vacancy-ordered double perovskite Cs2WCl6 (Fm-3m), (111) surface, 18.3 Å film by DFT-r2SCAN (remark: doubtful: it includes the strain energy of another functional's geometry) => surface energy 0.09 J/m²
wurtzite InSb (P63mc), (11-20) surface, 9.4 Å film by DFT (LDA) (remark: doubtful: it includes the strain energy of another functional's geometry) => surface energy 0.47 J/m²
Sc3RuC4 (Immm), (100) surface, 4.9 Å film by DFT-PBEsol => surface energy 2.40 J/m²
orthorhombic hafnium(IV) silicate(010) surface (Cmmm), 9.8 Å film by DFT-r2SCAN => surface energy 1.66 J/m²